[r2SCAN] Sc4Hf3O12 (P-1): shear modulus μ = 81 GPa, elastic modulus = 214 GPa
[r2SCAN+rVV10] LiSO3F (C2/m): ρ = 2.41 g cm⁻³, energy relative to the most stable decomposition products = -31 meV/atom, cohesive energy of the solid = 4.28 eV per atom
[the Boltzmann equation for a metal (on r2SCAN's electron-phonon coupling, with PBEsol's spin-orbit correction)] Ba2IrZn (R3m): electron mean free path λ at 300 K (r2SCAN, with any SOC correction) = 4.4 nm, phonon-limited electrical resistivity at 300 K (r2SCAN, including any spin-orbit correction) = 57.46 uOhm cm, line resistivity at 8 nm linewidth and 300 K (square cross-section, r2SCAN with any spin-orbit coupling correction) = 69.4 uOhm cm, τ_Drude(300 K) = 10.4 fs, resistivity along the most resistive direction divided by that along the least resistive (r²SCAN, any spin-orbit correction included) = 1.03, ρph(300 K) along the best-conducting direction (r2SCAN, SOC-corrected where applicable) = 56.47 uOhm cm
[Boltzmann equation in r2SCAN+U, with Ga's mass set to 52] GaVO4 (Cmcm), temperature: 300, mass of: Ga, mass: 52.0: interband tunnelling share of the lattice thermal conductivity at 300 K (Boltzmann equation, r²SCAN+U, modified mass for one element) = 2.74 %, proportion of heat-carrying phonon scattering caused by 4-phonon interactions at 300 K (Peierls-Boltzmann equation, r2SCAN with a Hubbard U correction, one element assigned a different mass) = 3.7 %, phonon mean free path at 50% cumulative lattice thermal conductivity at 300 K (BTE, r2SCAN+U, one element's mass changed) = 46.3 nm, κL along a at 300 K (r2SCAN+U BTE, one element's mass changed) = 16.45 W/mK, κ_lat,b(300 K) from r²SCAN+U BTE calculations with the mass of one atomic species changed = 12.57 W/mK, c-axis lattice thermal conductivity at 300 K from the Boltzmann transport equation in r2SCAN+U with the atomic mass of one element modified = 11.73 W/mK
[the Bethe-Salpeter equation for an X-ray absorption spectrum (on r2SCAN's bands)] BiMg2VO6 (Cmcm) (remark: at one of O's 3 sites): BSE absorption cross-section at the first O K-edge peak = 2.93 Mb
[r2SCAN] C14 MgCo2 (P63/mmc): maximum local moment m_max = 1.87 μ_B, μ_0M_s = 0.94 T, absolute DOS spin polarization at EF = 61 %, FM stabilisation energy against the most favourable competing order = 67 meV per magnetic atom
[r2SCAN+rVV10] Fe7Ga (P4/mmm): net magnetization = 2.2 μ_B/atom
[ensemble Monte Carlo (on r2SCAN's valleys corrected by HSE06)] SrZnO2 (Pnma): electron drift velocity reduction from E_peak to 2E_peak = 28 %, maximum electron drift velocity = 2.01 10⁷ cm/s, applied field needed to bring electrons to 90% of their highest drift velocity = 340 kV/cm, Monte Carlo electron mobility along the field = 130 cm² V⁻¹ s⁻¹, electron peak-velocity field = 460 kV/cm, average electron energy at 300 kV/cm = 0.134 eV
[r2SCAN+rVV10] BaAl2Se4 (Cccm): heat of formation = -1.5 eV per atom
[r2SCAN+rVV10] K3VO4 (I-42m): ρ = 2.66 g cm⁻³, energy relative to the most stable decomposition products = 59 meV/atom, cohesive energy of the solid = 4.73 eV per atom
[an independent-particle absorption spectrum (r2SCAN+U, shifted to HSE06's gap)] CuFeO3 (C2/m), gap: HSE06, wavelength: 193, thickness: 500: computed optical absorption edge minus bandgap = 0.09 eV, refractive index at 193 nm = 1.30, optical anisotropy Δn (193 nm) = 0.346
[r2SCAN] Zr4N (P-3m1), (01-12) surface: surface energy γ = 1.7 J m⁻²
[G₀W₀@r2SCAN, with spin-orbit coupling where it matters, averaged at 300 K, over all directions] orthorhombic Sr2Ge (Pnma): average electron effective mass (G0W0) = 0.302 mₑ
[r2SCAN] CeO (Fm-3m), (100) surface: work function = 2.5 eV
[r2SCAN] Ta2Fe3Ge (P6_3/mmc), (11-20) surface: work function = 4.3 eV
[r2SCAN] NiMnO2(OH) (Cmc2_1), (021) surface (remark: may be polar): surface energy γ = 1.1 J m⁻²
[r2SCAN+rVV10] Sr2Ca3Bi4 (P2_1/c), (001) surface (remark: perhaps lowered by a distortion): surface energy γ = 0.7 J m⁻²
[r2SCAN] SrMg5In2 (Immm): B0 = 37 GPa
[r2SCAN] Pd5Ag2Sb (I4/mmm), (116) surface: work function = 4.7 eV
[HSE06] Hg2BeTe3 (Cmc2_1): computed band gap = 1.2 eV
[r2SCAN+U with the gap of HSE06, with independent particles] Cu6SnO8 (Fm-3m): k_film(248 nm) = 0.97, refractive index n of the film at 248 nm = 2.29
[HSE06] sphalerite-type CdSe: computed band gap = 1.5 eV; vs measured: band gap = 1.71 eV (zinc blende)
[r2SCAN0] K2HfF6 (P-3m1): volume = 16 Å3/atom
[r2SCAN] BaY2Te4 (Pnma): B0 = 42 GPa